Calculated properties

When Al3Fe (C2/m) is measured, the density is 3.89 g/cm³. Within r2SCAN, tetragonal Al₃Fe in P4₂/mnm is found to have a ρ of 3.73 g/cm³, an energy relative to the most stable decomposition products of 19 meV/atom and a cohesive energy of the solid of 4.07 eV per atom. triclinic Mo₄BiLu₇O₂₄ in P1 was studied in r2SCAN+U, where its ρ equals 8.42 g/cm³ and its energy relative to the most stable decomposition products equals 16 meV/atom. Within r2SCAN+rVV10, hexagonal Ni₁₅Sm₆Sb₁₀ in P6₃/m is found to have a ρ of 8.88 g/cm³, an energy relative to the most stable decomposition products of 9 meV/atom and an electronic DOS g(E_F) of 0.63 per eV per atom. MgBe3S4 in Pmn21 was studied in r2SCAN+rVV10, where its ρ equals 2.30 g/cm³ and its cohesive energy of the solid equals 4.51 eV per atom. Within r2SCAN+D4, rhombohedral SbTe in R-3m is found to have a ρ of 6.52 g/cm³, an energy relative to the most stable decomposition products of 62 meV/atom and an electronic DOS g(E_F) of 0.50 per eV per atom. monoclinic AlBO₃ in Cc was studied in r2SCAN, where its ρ equals 2.50 g/cm³ and its cohesive energy of the solid equals 6.47 eV per atom. Measurements on GeS2 (orthorhombic, Fdd2) find a density of 2.94 g/cm³ (287 K). Measurements on GeS2 (phase not stated) find a cohesive energy of 3.63 eV per atom (heats of formation). orthorhombic GeS₂ in Pmc2₁ was studied in r2SCAN+rVV10, where its ρ equals 3.29 g/cm³, its energy relative to the most stable decomposition products equals 34 meV/atom and its cohesive energy of the solid equals 3.77 eV per atom. Within r2SCAN, tetragonal Zn₉NaSi₂ in I4₁/amd is found to have a ρ of 5.82 g/cm³, a cohesive energy of the solid of 1.90 eV per atom and an electronic DOS g(E_F) of 0.284 per eV per atom. Within r2SCAN+rVV10, monoclinic HfBiSbO₄S in P2₁/c is found to have a ρ of 8.35 g/cm³, an energy relative to the most stable decomposition products of 61 meV/atom and a cohesive energy of the solid of 5.40 eV per atom. In the lab, LaN (Fm-3m) shows a density of 6.813 g/cm³ (X-ray) and a cohesive energy of 1205 kJ/mol (heats of formation). Within r2SCAN, LaN in R3m is found to have a ρ of 6.77 g/cm³, an energy relative to the most stable decomposition products of -199 meV/atom and a cohesive energy of the solid of 5.89 eV per atom. Within r2SCAN, monoclinic Sn₃Ge₅Si₂O₂₀ in P2 is found to have a ρ of 6.27 g/cm³, an energy relative to the most stable decomposition products of 77 meV/atom and a cohesive energy of the solid of 5.17 eV per atom. Within optB86b-vdW, rhombohedral SF₇B in R3 is found to have a ρ of 2.05 g/cm³ and an energy relative to the most stable decomposition products of 28 meV/atom.